First-principles data

Formula; Symmetry; Theory; Result
Sc3Mg2Pt3; P63/mcm; r2SCAN; ρλ figure of merit along the worst transport axis 18.5 ×10⁻¹⁶ Ω m²
Sc2Ir2Zn; Immm; r2SCAN; ρλ figure of merit along the worst transport axis 22.7 ×10⁻¹⁶ Ω m²
CaPtIn3; Pnma; r2SCAN; ρλ figure of merit along the worst transport axis 59.9 ×10⁻¹⁶ Ω m²
Hf3Co4Si4; Immm; r2SCAN; "ρλ figure of merit along the worst transport axis 46.2 ×10⁻¹⁶ Ω m²; degree of transport spin polarisation 15 %"
La3RuAg2; P2/m; r2SCAN; ρλ figure of merit along the worst transport axis 16.9 ×10⁻¹⁶ Ω m²
Y4Cu2Ga5; P2/m; r2SCAN; ρλ figure of merit along the worst transport axis 23.6 ×10⁻¹⁶ Ω m²
Mg2Au4InSn; R-3m; r2SCAN; ρλ figure of merit along the worst transport axis 13.8 ×10⁻¹⁶ Ω m²
MgPd6In; P-6m2; r2SCAN; ρλ figure of merit along the worst transport axis 12.1 ×10⁻¹⁶ Ω m²